First-principles data

otherwise H-terminated Si(110), band of the antisymmetric C-H stretch of CH3 bonded to Si (2 modes per cell) at the reacting site before the step SiH2CH3* → SiH* + CH4(g) (at two bonded surface atoms (Si-SiH2CH3 and Si-H)), cell area 1.3 nm² | r2SCAN+rVV10 | intensity-weighted harmonic frequency ΣI_iω_i/ΣI_i 3114 cm^-1 | band position with Morse anharmonic correction 2986 cm^-1 | harmonic frequency with H replaced by D 2304 cm^-1
gas-phase dissociative ionization e⁻ + CuCl(py) → Cu(py)⁺ + Cl + 2 e⁻, py: pyridine | PBE0-D3(BJ)//ωB97X-D3(BJ) (remark: not checked against measurements) | thermodynamic threshold energy at 0 K 10.43 eV
Si-Si scission by OH⁻(aq) (Si model cluster: Si(SiH3)2(OH)-SiH3), 1 further explicit water, etchant at 1 mol/L, associative path | PBE0-D3(BJ)/SMD//B3LYP-D4 (remark: this method missed its lab check; with so few waters the separated reactants lie too high, so the etchant seems too reactive) | G(reactant complex) − G(separated reactants) at 25 °C -39.8 kJ/mol | G(TS1) − G(separated reactants) for Si–O bond formation with H transfer at 25 °C 24.0 kJ/mol | ΔG of the first intermediate (adduct) vs. separated reactants at 25 °C -13.6 kJ/mol | ΔG_TS2 (Si-Si breaking, T = 25 °C, relative to the free reactants) 1.7 kJ/mol | ΔG(IM2) relative to isolated reactants (bond cleaved, new group on central atom, T = 25 °C) -18.5 kJ/mol | ΔG(TS3, H transfer) vs. separated reactants at 25 °C -12.1 kJ/mol
bare W(110), O atom (in C5MoO5; bonded to C; one of 3 alike) of reacted Mo(CO)6 (split into C5MoO5 (on W) and CO (on W)), coverage 0.88 per nm² | PBEsol ΔSCF on r2SCAN+rVV10 geometries (remark: not checked against measurements; other products may be lower) | O 1s binding energy plus the adsorbate-free surface's work function, minus the 1s binding energy of O bonded to C in gaseous hexacarbonylmolybdenum -2.55 eV
an adatom of Sb on free-standing monolayer 2H-MoS2 | rev-vdW-DF2 (remark: not checked against measurements) | binding energy of the free neutral atom to the sheet (positive if bound) 0.50 eV
quartz (SiO2) (P3221), oxygen-site carbon, charge -1, spin 1/2, about C1 symmetry, nucleus: O with 2 Si at 1.60 to 1.65 Å, 2.81 Å from the atom with the most spin | r2SCAN on HSE06 geometries | ¹⁷O nuclear quadrupole coupling e²Qq/h -4.74 MHz | Voronoi atomic spin population ρ 0.031 electrons
(Gd,Ti):Hf0.5Zr0.5O2, tetragonal P42/nmc, 12.5% Gd plus 6.25% Ti cation-site substitution with compensating vacancies on 3.12% of O sites, σ = 0, single SQS configuration, Hf13Zr13Gd4Ti2O62 | r2SCAN+rVV10 (remark: the tetragonal cell is distorted, and is tetragonal only on average) | Ti effective coordination number 4.6 | mean Ti bond length 1.910 Å | O effective coordination number 3.3 | mean O bond length 2.138 Å
Pd2Si (P-62m), oxygen diffusing interstitially, parallel to [001], where diffusion is fastest, H2O and H2 partial pressures of 1 bar each, dilute-solution approximation, ignoring compound formation | r2SCAN+rVV10 + harmonic transition-state theory on rescaled r2SCAN geometries and vibrations (remark: not checked against measurements; one saddle of the network is mostly a move of host atoms, with an assumed prefactor; reaching this path from the most stable site may cost more) | log₁₀ of the permeability Φ (atoms m⁻¹ s⁻¹) at 100 °C -17.1 | log₁₀ of the permeability Φ (atoms m⁻¹ s⁻¹) at 400 °C -0.3 | log₁₀ of the permeability Φ (atoms m⁻¹ s⁻¹) at 800 °C 7.7
gas-phase dissociative electron attachment e⁻ + Nb(OMe)2 → Nb(OMe)⁻ + OCH3 | ωB97M-V//ωB97X-D3(BJ) (remark: not checked against measurements) | thermodynamic threshold energy at 0 K 4.42 eV
transition state of the gas-phase oxidative addition WCp2 + H2 → WH2Cp2, on the triplet potential energy surface | ωB97X-D3(BJ) | imaginary frequency ν‡ (absolute value) 330 cm^-1 | Σq_Hirshfeld (atoms of reactant 1) 0.00 e | total spin population on the atoms of the first reactant 1.93
SiHF3 on the Co/Si-terminated (100) surface of CoSi | detailed balance with unit sticking on optB88-vdW//rev-vdW-DF2 (remark: the same calculation in rev-vdW-DF2 missed its lab check on binding energies) | desorption rate constant at 200 °C, log10(k/s⁻¹) 4.4 | desorption rate constant at 300 °C, log10(k/s⁻¹) 6.4 | desorption rate constant at 400 °C, log10(k/s⁻¹) 7.8
otherwise clean Si(001) 2×1 surface with one C atom in the nearest equivalent outermost-layer site not bonded to the site, reaction GeH3* → GeH2* + H* (decomposition of an adsorbed fragment; the group's H moves to a surface Si atom that is three or more bonds from its site, and its Ge atom bonds to a surface Si atom that is bonded to its site) at the two atoms of one dimer (Si-GeH3 and Si-H), 2.36 nm² surface cell | transition-state theory on HSE06-D3(BJ)//r2SCAN+rVV10 (remark: r2SCAN+rVV10 missed its lab check on barriers; a bare dimer is flat rather than buckled in some state; a higher saddle may lie on the way; a spin crossing wasn't calculated; a structure isn't fully relaxed) | log10 of the rate constant in s⁻¹ at 400 °C 5.8 | log10 of the rate constant in s⁻¹ at 600 °C 7.3 | log10 of the rate constant in s⁻¹ at 800 °C 8.2 | log10 of the rate constant in s⁻¹ at 1000 °C 8.8
ordered Hf0.5Zr0.5O2 (P-1), hafnium-site indium, ordered alloy | HSE06 (remark: the host's gap may be too narrow; not checked against measurements) | (+2/+1) CTL above the VBM 0.58 eV | (+2/+1) CTL below the CBM 4.87 eV | (+1/-1) CTL above the VBM 0.90 eV | (+1/-1) CTL below the CBM 4.55 eV
O vacancy near the interface of SiO2 on relaxed Si0.25Ge0.75(001), 0.1 Å into the Si0.25Ge0.75 from interface 1, total charge 0, reaction: Si-Si + H2O → Si-OH + H-Si | RPBE (remark: one path at one site in one model; not checked against measurements) | barrier for the forward reaction 1.96 eV | reverse barrier 1.52 eV | ΔE = E_final − E_initial 0.44 eV
zinc-blende Si0.5Ge0.5, germanium self-interstitial, an ordered alloy, charge 0, atom: Ge with 3 Ge at 2.43 to 2.63 Å and 4 Si at 2.49 to 2.92 Å, part of the defect | HSE06 ΔSCF on r2SCAN geometries (remark: such values missed their lab check; metastable, as the same atoms form a lower defect; one k-point can split like atoms by about 0.3 eV) | Ge 2p core-level binding energy shift from the defect-free crystal -0.07 eV
beta-Ga2O3 (C2/m), gallium-site zirconium, octahedral Ga position, defect charge +1, N_defect = 1 x 10^20 cm^-3, carrier scattering of phonons omitted | r2SCAN + T-matrix and Boltzmann transport (remark: this method missed its lab check on dopants that give free carriers; the longest shear waves are probably too slow) | mean phonon-defect scattering rate at 1 THz (mass perturbation only) 0.0079 ns⁻¹
first transition state in the aqueous cleavage of the Zr-O bond of Zr(OH)3-OZr(OH)3 (a cluster model of ZrO2) by two HF, 3 further explicit waters, etchant at 1 mol/L, its parts already together, a path on which the metal first binds the new group; at this point: Zr-F forms and H transfer | ωB97M-V/SMD//B3LYP-D4 | Wiberg bond order (WBO) of the zirconium–oxygen bond to the leaving group 0.65 | central Zr atomic charge (IAO) 1.78 e | IAO partial charge of the leaving oxygen atom -0.83 e | WBI of the forming Zr–F bond 0.10
adsorption system of SF4 on hydroxylated TiO2(001) (anatase), 4.7 terminal OH nm^-2, coverage 0.78 per nm², reacted: split into SF2 (on O) and 2 × F (on Ti), 2 S-F bonds opened | RPBE-D3//r2SCAN+rVV10 (remark: not checked against measurements; the real surface's reconstruction is left out; other products may be lower) | reactive chemisorption energy, gas-phase reference (negative = exothermic) -1.95 eV
amorphous In-Ga oxide (In:Ga = 2:1), O atom (bonded to 3 In and 1 Ga; 3.85 Å from the defect) at an O vacancy holding one H (charge +1; as H on metal; the missing O was bonded to 2 In and 1 Ga; nearest metals Ga at 1.9 Å, In at 2.0 Å, In at 2.1 Å, Ga at 3.4 Å and In at 3.6 Å) | r²SCAN (remark: not checked against measurements; a learned potential made the glass; without the cell's charged background, about 0.2 eV higher per unit of positive charge; with the core hole its sign may differ) | initial-state O 1s core-level binding energy shift relative to the O average in the defect-free film 0.14 eV | O 1s binding energy shift without final-state effects, relative to the same atom in the absence of the defect 0.06 eV
the gas-phase dissociative ionization e⁻ + MnO(OH) → MnO⁺ + OH + 2 e⁻ | ωB97M-V//ωB97X-D3(BJ) (remark: not checked against measurements; spin-contaminated) | thermodynamic threshold energy at 0 K 12.23 eV
amorphous mixed oxide of indium, gallium and zinc in the atomic proportions 3:1:1, Ga atom (bonded to 5 O; 2.72 Å from the defect) at interstitial H (charge +1; as a hydroxyl; nearest metals In at 2.6 Å, Zn at 2.7 Å, In at 2.7 Å, Ga at 2.7 Å and In at 2.8 Å) | r²SCAN (remark: not checked against measurements; a learned potential made the glass; without the cell's charged background, about 0.2 eV higher per unit of positive charge; with the core hole its sign may differ) | initial-state Ga 1s core-level binding energy shift relative to the Ga average in the defect-free film -0.09 eV | Ga 1s binding energy shift without final-state effects, relative to the same atom in the absence of the defect 0.10 eV
β-Si3N4 (P63/m), silicon-site niobium, N↑ − N↓ equivalent to 2 μB at q = -1 and 1 μB at q = -2 | HISS (remark: this method missed its lab check) | (-1/-2) CTL above the VBM 5.90 eV | (-1/-2) CTL below the CBM 0.73 eV
the gas-phase dissociation ZrMe(OMe) → Zr(OMe) + CH3 | PBE0-D3(BJ)//ωB97X-D3(BJ) (remark: not checked against measurements; a ground state's spin is unsure) | BDE(0 K) 2.97 eV
isolated neutral Ar–Sn atom pair, lowest-energy spin-unrestricted solution found | scalar-relativistic r2SCAN | ⟨S²⟩ at 1.2 Å 2.01 | ⟨S²⟩ at 1.3 Å 2.01 | ⟨S²⟩ at 1.4 Å 2.01 | ⟨S²⟩ at 1.5 Å 2.01 | ⟨S²⟩ at 1.6 Å 2.01 | ⟨S²⟩ at 1.8 Å 2.01